the SiO2(001) [P41212]/ScTaO4(010) heterojunction was studied in r2SCAN+rVV10 with HSE06 band edges, where its valence offset (film less substrate) equals -0.480 eV and its conduction offset (film less substrate) equals 1.28 eV.
the NaMgF3(001)/Nb2O5(100) heterojunction was studied in r2SCAN+rVV10 with HSE06 band edges, where its valence offset (film less substrate) equals -2.43 eV and its conduction offset (film less substrate) equals 3.07 eV.
Within r2SCAN+rVV10 with HSE06 band edges, P42/mnm MgF2(100) on Fd-3m La2Zr2O7(110) is found to have a valence offset (film less substrate) of -3.78 eV and a conduction offset (film less substrate) of 0.303 eV.
Within r2SCAN+rVV10 with HSE06 band edges, I41/amd ThCl4(101) on I-42d AgInS2(110) is found to have a valence offset (film less substrate) of -1.92 eV and a conduction offset (film less substrate) of 1.70 eV.
Within r2SCAN+rVV10 with HSE06 band edges, the c-BN(110)/Er2O2Se(01-11) heterojunction (remark: 4f levels left out) is found to have a valence offset (film less substrate) of -1.60 eV and a conduction offset (film less substrate) of 1.22 eV.
Within r2SCAN+rVV10 with HSE06 band edges, the Ge(100)/ErNiSb(100) heterojunction (remark: 4f levels left out) is found to have a valence offset (film less substrate) of 0.164 eV and a conduction offset (film less substrate) of 0.438 eV.
the rhombohedral InSe(0001)/RbHoSe2(11-20) heterojunction, lattice match 2 was studied in r2SCAN+rVV10 with HSE06 band edges (remark: 4f levels left out), where its valence offset (film less substrate) equals -0.457 eV and its conduction offset (film less substrate) equals -1.90 eV.
Within r2SCAN+rVV10 with HSE06 band edges, the La2Zr2O7(110)/RbI(110) heterojunction is found to have a valence offset (film less substrate) of -0.377 eV and a conduction offset (film less substrate) of 0.564 eV.
the BaAu2P4(001)/cubic ZrO2(110) heterojunction was studied in r2SCAN+rVV10 with HSE06 band edges, where its valence offset (film less substrate) equals 3.02 eV and its conduction offset (film less substrate) equals -1.21 eV.
the InGaO3(0001)/SiO2(110) [I-42d] heterojunction was studied in r2SCAN+rVV10 with HSE06 band edges, where its valence offset (film less substrate) equals 0.861 eV and its conduction offset (film less substrate) equals -3.67 eV.
the TbN(100)/Cu2ZnSnS4(001) heterojunction was studied in r2SCAN+rVV10 with HSE06 band edges (remark: 4f levels left out), where its valence offset (film less substrate) equals 0.489 eV and its conduction offset (film less substrate) equals -0.111 eV.
Within r2SCAN+rVV10 with HSE06 band edges, the Na2PtO2(010)/SiC(100) [F-43m] heterojunction, lattice match 4 is found to have a valence offset (film less substrate) of 0.202 eV and a conduction offset (film less substrate) of 1.17 eV.